PET-MAD-S 1.6 (machine-learned potential) run on GaCd2CuSe4 in I-4, no. 82 (remark: without LO-TO splitting) finished: highest optical phonon frequency at Γ = 234 cm⁻¹
MACE-MPA-0 (machine-learned potential) run on AuInSn2 in P4mm (remark: without LO-TO splitting) finished: highest optical phonon frequency at Γ = 98 cm⁻¹
r2SCAN run on Pt2B in P63/mmc (remark: without LO-TO splitting) finished: highest optical phonon frequency at Γ = 515 cm⁻¹
HSE06+D3(BJ) run on Pt2SnS4Se2 in P3m1, no. 156, -3% [1-100] uniaxial strain (remark: without LO-TO splitting) finished: highest optical phonon frequency at Γ = 364 cm⁻¹
PET-OMat-S (machine-learned potential) run on Cd2Ge2AsP3 in C2, no. 5 (remark: without LO-TO splitting) finished: highest optical phonon frequency at Γ = 355 cm⁻¹
GFN1-xTB (tight binding) run on AlGa2P2As in P3m1, no. 156 (remark: without LO-TO splitting) finished: highest optical phonon frequency at Γ = 400 cm⁻¹
PET-OMAD-S (machine-learned potential) run on ZnAg2SiSSe3 in Cm, no. 8, -0.8% (100) biaxial strain (remark: without LO-TO splitting) finished: highest optical phonon frequency at Γ = 463 cm⁻¹
LDA run on Ca4As2ClI in R-3m, no. 166 (remark: without LO-TO splitting) finished: highest optical phonon frequency at Γ = 249 cm⁻¹
PBEsol run on ZnCN2 (zinc cyanamide) in R-3m, no. 166 (remark: without LO-TO splitting) finished: highest optical phonon frequency at Γ = 2084 cm⁻¹
PET-OMAD-S (machine-learned potential) run on PdY2Si in Amm2, no. 38 (remark: without LO-TO splitting) finished: highest optical phonon frequency at Γ = 289 cm⁻¹
PBEsol run on LaSi2TaO8 in I-4m2, no. 119 (remark: without LO-TO splitting) finished: highest optical phonon frequency at Γ = 1029 cm⁻¹
PBEsol run on Au2Ca3 in P-3m1, no. 164 (remark: without LO-TO splitting) finished: highest optical phonon frequency at Γ = 188 cm⁻¹
PBEsol run on W3N2 in R-3m, no. 166 (remark: without LO-TO splitting) finished: highest optical phonon frequency at Γ = 592 cm⁻¹
r2SCAN run on MnPt5 in Cmmm, +2% biaxial strain in the (010) plane (remark: without LO-TO splitting) finished: highest optical phonon frequency at Γ = 213 cm⁻¹
r2SCAN run on Nb4AsP3 in Pmm2, no. 25, -1.5% (001) biaxial strain (remark: without LO-TO splitting) finished: highest optical phonon frequency at Γ = 390 cm⁻¹
r2SCAN run on TaHf3N3 in R3m, no. 160 (remark: without LO-TO splitting) finished: highest optical phonon frequency at Γ = 563 cm⁻¹
HSE06 run on In2SeCl4 in I4/mmm, no. 139 (remark: without LO-TO splitting) finished: highest optical phonon frequency at Γ = 266 cm⁻¹
PBEsol run on V2NbB6 in P6/mmm, no. 191 (remark: without LO-TO splitting) finished: highest optical phonon frequency at Γ = 992 cm⁻¹
PBEsol run on Pt2YSc in Amm2, no. 38 (remark: without LO-TO splitting) finished: highest optical phonon frequency at Γ = 198 cm⁻¹
PBEsol run on ZrHf3C2S2 in P3m1, no. 156 (remark: without LO-TO splitting) finished: highest optical phonon frequency at Γ = 609 cm⁻¹
r2SCAN run on Ca8N2Sb2TeSe in Amm2, no. 38 (remark: without LO-TO splitting) finished: highest optical phonon frequency at Γ = 472 cm⁻¹
HSE06 run on CuSr2O4 in I4/mmm, no. 139, pressurized to 4 GPa (remark: without LO-TO splitting) finished: highest optical phonon frequency at Γ = 576 cm⁻¹
PBEsol run on Tl12Mn in Im-3, no. 204 (remark: without LO-TO splitting) finished: highest optical phonon frequency at Γ = 84 cm⁻¹
r2SCAN run on titanium dioxide-II in Pbcn, no. 60 (remark: without LO-TO splitting) finished: highest optical phonon frequency at Γ = 822 cm⁻¹ [experiment: TiO2 (rutile, P42/mnm): highest zone-centre phonon 826 cm⁻¹ (B2g, highest Raman-active mode)]